Computed values

When L21 VFe2Al ((001) plane strained biaxially by -1%) is calculated with PET-OMat-S (machine-learned potential) (remark: without LO-TO splitting), the highest-frequency Γ mode without LO–TO splitting is 388 1/cm. We ran CHGNet 0.3.0 (machine-learned potential) on NiFe3O6 in Cmmm (remark: not the ground state; without LO-TO splitting) and found that its highest-frequency Γ mode without LO–TO splitting is 725 1/cm. When Mn2Ir4GaAl intermetallic in P4/mmm is calculated with r2SCAN+rVV10 (remark: without LO-TO splitting), the highest-frequency Γ mode without LO–TO splitting is 355 1/cm. When Ni2Ag6In intermetallic in Immm is calculated with MACE-MPA-0 (machine-learned potential) (remark: without LO-TO splitting), the highest-frequency Γ mode without LO–TO splitting is 159 1/cm. When Pd5Zn intermetallic in P4/mmm is calculated with PET-OMAD-S (machine-learned potential) (remark: without LO-TO splitting), the highest-frequency Γ mode without LO–TO splitting is 235 1/cm. When strontium nickel platinum oxide (Sr2NiPtO6) in P-3m1 is calculated with CHGNet 0.3.0+D3(BJ) (machine-learned potential) (remark: without LO-TO splitting), the highest-frequency Γ mode without LO–TO splitting is 666 1/cm. We ran SevenNet-0 (machine-learned potential) on hafnium nickel arsenide (Hf4NiAs) in P4/mcc (remark: without LO-TO splitting) and found that its highest-frequency Γ mode without LO–TO splitting is 288 1/cm. When strontium magnesium antimonide (Sr3Mg2Sb4) in C2/m is calculated with MACE-MPA-0 (machine-learned potential) (remark: without LO-TO splitting), the highest-frequency Γ mode without LO–TO splitting is 226 1/cm.